First-principles data

Cl_C in 3C-SiC (F-43m) (most favourable atomic arrangement for each defect charge) was studied in DD-r2SCAN (remark: not checked against measurements), where its (+3/+2) triple donor level above the valence band equals 1.70 eV, its pressure coefficient of the (+3/+2) transition level relative to the valence band maximum equals 1 meV/GPa and its shift per unit pressure of the (+3/+2) trap depth measured from the conduction band edge, E_C − E_T equals -3 meV/GPa.
Wᵢ in cubic CdS (F-43m) was studied in r2SCAN with HSE06 band edges (remark: a lower state may be missing; spin-orbit coupling matters here, and is left out; less sure for a partly filled d or f shell; an unsure finite-size correction), where its (+4/+2) transition level above the valence band equals 0.86 eV and its (+4/+2) transition level below the conduction band equals 1.24 eV.
interstitially incorporated Cu in amorphous AlN (averaged over the lowest-energy site in each cell) was studied in DFT-r2SCAN (remark: not checked against measurements; a learned potential made the glass; a charge between them is left out, as it didn't stay on the guest), where its (+1/−1) transition level above the valence band equals 1.97 eV.
Within r2SCAN+rVV10, a vacancy of Sb in free-standing monolayer antimonene (buckled honeycomb) (remark: such values missed their lab check) is found to have a (0/−1) acceptor level above the valence band of 1.30 eV, a (0/−1) acceptor level below the conduction band of 0.20 eV and a vacuum-referenced (0/-1) charge transition level of -3.77 eV.
Within r2SCAN+rVV10 + SOC, monolayer puckered GeSe (free-standing) containing Sb_Ge (remark: such values missed their lab check) is found to have a (+1/−1) transition level above the valence band of 0.87 eV, a (+1/−1) transition level below the conduction band of 0.70 eV and a vacuum-referenced (+1/-1) charge transition level of -4.10 eV.
Zr_W with adjacent adsorbed H in monolayer 2H-WS₂ without substrate was studied in dielectric-dependent range-separated hybrid r2SCAN (remark: the same atoms are lower as another defect; such values missed their lab check), where its (0/−1) acceptor level above the valence band equals 1.14 eV, its (0/−1) acceptor level below the conduction band equals 1.79 eV and its vacuum-referenced (0/-1) charge transition level equals -5.29 eV.
interstitial oxygen in low-density amorphous InGaZnO₄ (5.53 g/cm³) (site whose q = 0 relaxed structure is a peroxide, In–O distances 2.29 and 2.29 Å to one O and 2.12, 2.22 and 2.31 Å to its partner) was studied in DFT-r2SCAN (remark: a learned potential made the glass; not checked against measurements, and a related check on crystals missed; one site in one model), where its (0/−2) transition level above the valence band equals 0.25 eV.
B_N in InAl₇N₈ (Cm) (ordered-alloy cell, site 2a, Al coordination number 4, mean interatomic distance to these Al atoms 1.94 Å) was studied in DFT-HSE06 (remark: the host's gap may be too narrow), where its (−1/−2) double acceptor level above the valence band equals 3.35 eV and its (−1/−2) double acceptor level below the conduction band equals 1.20 eV.
Ti_Ge in diamond-cubic Ge (net spin moment: 1 μB for charge -1, 2 μB for charge -2, metastable defect configuration for charge -1) was studied in DFT-HSE06 (remark: it has rearranged away from the named sites; a lower state was found; one charge would lose its carrier to a band; this level is far from its measurements), where its (−1/−2) double acceptor level above the valence band equals 0.85 eV and its (−1/−2) double acceptor level below the conduction band equals -0.05 eV. Experimentally, Ge (Fd-3m) has a defect level below the conduction band of 0.228 eV (for Ti, double acceptor, -/2-, substitutional, apparent activation energy, DLTS).
Within DFT-HSE06, Sc_Mo in free-standing monolayer 2H-MoSe₂ (remark: such values missed their lab check) is found to have a (+1/0) donor level above the valence band of -0.10 eV, a (+1/0) donor level below the conduction band of 2.08 eV, a vacuum-referenced (+1/0) charge transition level of -5.83 eV, a (0/−1) acceptor level above the valence band of 0.94 eV, a (0/−1) acceptor level below the conduction band of 1.04 eV and a vacuum-referenced (0/-1) charge transition level of -4.79 eV.
Within DFT-r2SCAN, an extra Rh atom in hydrogenated amorphous silicon nitride (SiN:H) with 20% H (mean over cells' lowest sites) (remark: not checked against measurements; the glass is a bond-switching model; the guest binds to a flaw of the glass in some cells) is found to have a (+2/+1) double donor level above the valence band of 0.13 eV.
Interstitial Si in anatase TiO2 (I41/amd) was studied in r2SCAN with HSE06 band edges + a hydrogenic model with r2SCAN's band mass (remark: a lower state may be missing; the host's gap is unsure), where its (+1/0) donor level above the valence band equals 3.63 eV and its (+1/0) donor level below the conduction band equals 0.00 eV.
Au on Zr's site in monoclinic ZrO2 (P21/c) was studied in DFT-HSE06 (remark: spin-orbit coupling matters here, and is left out; less sure for a partly filled d or f shell; a charge may not be stable; the host's gap may be too narrow), where its (−1/−2) double acceptor level above the valence band equals 3.30 eV, its (−1/−2) double acceptor level below the conduction band equals 1.96 eV, its (−2/−3) triple acceptor level above the valence band equals 3.39 eV and its (−2/−3) triple acceptor level below the conduction band equals 1.88 eV.
Within DFT-r2SCAN, oxygen interstitial defect in amorphous In-Ga-Zn oxide of metal composition In:Ga:Zn = 2:3:1 (where at net charge 0 the defect is a peroxide dumbbell, its two O ends bound to In at 2.16/2.26 Å and 2.16/2.24 Å respectively) (remark: a learned potential made the glass; not checked against measurements, and a related check on crystals missed; one site in one model) is found to have a (0/−2) transition level above the valence band of 0.41 eV.
Within DFT-HSE06, Pd on In's site in zinc-blende InP (F-43m) (remark: less sure for a partly filled d or f shell) is found to have a (+1/0) donor level above the valence band of 0.23 eV, a (+1/0) donor level below the conduction band of 1.19 eV, a (0/−1) acceptor level above the valence band of 0.56 eV and a (0/−1) acceptor level below the conduction band of 0.86 eV.
Within G0W0@r2SCAN + r2SCAN+rVV10 relaxation energies, Zr_W in 2H-WSe₂ (P6₃/mmc) (remark: less sure for a partly filled d or f shell; not converged with the cell's size; not checked against measurements) is found to have a (−1/−2) double acceptor level above the valence band of 0.77 eV.
single Ti adatom on a freestanding 1T-SnSe₂ monolayer was studied in DFT-HSE06 (remark: depends on the cell's size; such values missed their lab check), where its (+2/+1) double donor level above the valence band equals 0.57 eV, its (+2/+1) double donor level below the conduction band equals 0.96 eV and its vacuum-referenced (+2/+1) charge transition level equals -6.01 eV.
Rhᵢ in α-Al₂O₃ (R-3c) (total magnetic moment 1 μB for q = +2 and 2 μB for q = +1) was studied in DFT-r2SCAN (remark: this method missed its lab check), where its (+2/+1) double donor level above the valence band equals 3.15 eV and its (+2/+1) double donor level below the conduction band equals 4.00 eV.
Al_La in hexagonal La₂O₃ (total magnetic moment 0 μB for q = 0 and 1 μB for q = -1) was studied in DFT-HSE06 (remark: depends on the cell's size), where its (0/−1) acceptor level above the valence band equals 4.81 eV and its (0/−1) acceptor level below the conduction band equals 0.43 eV.
Within DFT-HSE06, C on W's site in WO3 (P21/c) (remark: the host's gap is unsure) is found to have a (+2/−2) transition level above the valence band of 1.80 eV and a (+2/−2) transition level below the conduction band of 1.31 eV.
Interstitial Zn in BN (F-43m) was studied in G0W0@r2SCAN + r2SCAN relaxation energies (remark: a lower state may be missing; the guest may have taken a host atom's site; the host's gap may be too narrow; not converged with the cell's size; not checked against measurements), where its (+2/0) transition level above the valence band equals 3.43 eV.
Within r2SCAN+rVV10, Sb on Sn's site beside a vacancy of S in free-standing monolayer 1T-SnS2 (remark: such values missed their lab check) is found to have a (0/−1) acceptor level above the valence band of 1.83 eV, a (0/−1) acceptor level below the conduction band of 0.12 eV and a vacuum-referenced (0/-1) charge transition level of -5.29 eV.
monolayer puckered GeS (free-standing) containing Ge_S was studied in DFT-HSE06 (remark: the same atoms are lower as another defect; such values missed their lab check), where its (+1/0) donor level above the valence band equals 0.21 eV, its (+1/0) donor level below the conduction band equals 2.24 eV, its vacuum-referenced (+1/0) charge transition level equals -5.38 eV, its (0/−1) acceptor level above the valence band equals 1.73 eV, its (0/−1) acceptor level below the conduction band equals 0.72 eV and its vacuum-referenced (0/-1) charge transition level equals -3.86 eV.
Within r2SCAN with HSE06 band edges, C_N in wurtzite AlN (P6₃mc) (remark: the host's gap may be too narrow; this method missed its lab check) is found to have a (+1/0) donor level above the valence band of 0.86 eV, a (+1/0) donor level below the conduction band of 4.73 eV, a (0/−1) acceptor level above the valence band of 1.88 eV and a (0/−1) acceptor level below the conduction band of 3.72 eV.
Within dielectric-dependent range-separated hybrid r2SCAN, osmium atom replacing platinum in a free-standing 1T-PtSe₂ monolayer (remark: such values missed their lab check) is found to have a (+1/0) donor level above the valence band of 0.47 eV, a (+1/0) donor level below the conduction band of 2.00 eV, a vacuum-referenced (+1/0) charge transition level of -5.97 eV, a (0/−1) acceptor level above the valence band of 1.53 eV, a (0/−1) acceptor level below the conduction band of 0.94 eV and a vacuum-referenced (0/-1) charge transition level of -4.91 eV.
Within DD-RSH-CAM, Ru_B in Al₇BN₈ (Cm) (atomically ordered alloy) (remark: less sure for a partly filled d or f shell; a charge may not be stable) is found to have a (+3/+2) triple donor level above the valence band of 0.25 eV and a (+3/+2) triple donor level below the conduction band of 5.66 eV.
Fe_Mo in free-standing monolayer 2H-MoS₂ was studied in r2SCAN+rVV10 + SOC (remark: such values missed their lab check), where its (+2/+1) double donor level above the valence band equals -0.56 eV, its (+2/+1) double donor level below the conduction band equals 2.29 eV, its vacuum-referenced (+2/+1) charge transition level equals -6.68 eV, its (+1/0) donor level above the valence band equals 0.35 eV, its (+1/0) donor level below the conduction band equals 1.38 eV and its vacuum-referenced (+1/0) charge transition level equals -5.78 eV.
Within DFT-r2SCAN, oxygen interstitial defect in amorphous In-Ga-Zn oxide of metal composition In:Ga:Zn = 2:1:1 (at a site where it rests at charge 0 as a peroxide ion, with O bonded to In at 2.25 Å, In at 2.30 Å, In at 2.63 Å, and O bonded to In at 2.18 Å, In at 2.29 Å, In at 2.30 Å) (remark: a learned potential made the glass; not checked against measurements, and a related check on crystals missed; one site in one model; includes a lasting rearrangement of the glass) is found to have a (0/−2) transition level above the valence band of 0.34 eV.
W on Ga's site in β-Ga2O3 (C2/m) (on the Ga site with 6 O neighbours at a mean 2.00 Å, net spin 0 μB at charge +3 and 1 μB at charge +2) was studied in DFT-HSE06, where its (+3/+2) triple donor level above the valence band equals 1.96 eV and its (+3/+2) triple donor level below the conduction band equals 2.25 eV.
Within DFT-r2SCAN, N on O's site in monoclinic HfO2 (P21/c) (on the O site with 3 Hf neighbours at a mean 2.08 Å, net spin 0 μB at charge +3 and 1 μB at charge +2, in a metastable form at charge +2) (remark: one charge is never the lowest (negative U); this method missed its lab check) is found to have a (+3/+2) triple donor level above the valence band of 0.56 eV and a (+3/+2) triple donor level below the conduction band of 4.02 eV.
B_As in ZB GaAs was studied in r2SCAN with HSE06 band edges + a hydrogenic model with r2SCAN's band mass (remark: spin-orbit coupling matters here, and is left out), where its (0/−1) acceptor level above the valence band equals 0.03 eV, its (0/−1) acceptor level below the conduction band equals 1.33 eV, its (−1/−2) double acceptor level above the valence band equals 0.12 eV and its (−1/−2) double acceptor level below the conduction band equals 1.24 eV. Experiment gives GaAs (F-43m) a defect level above the valence band of 78 meV (for B, acceptor, B on As site, 0/- transition), a defect level above the valence band of 78 meV (for B, double acceptor, first level, B on As site) and a defect level above the valence band of 203 meV, or 0.203 eV (for B, double acceptor, second level, B on As site).
Interstitial As in diamond cubic Si (Fd-3m) (in its lowest form at each charge) was studied in DFT-HSE06, where its (0/−1) acceptor level above the valence band equals 0.78 eV, its pressure coefficient of the (0/-1) transition level relative to the valence band maximum equals -8 meV/GPa and its shift per unit pressure of the (0/-1) trap depth measured from the conduction band edge, E_C − E_T equals -9 meV/GPa.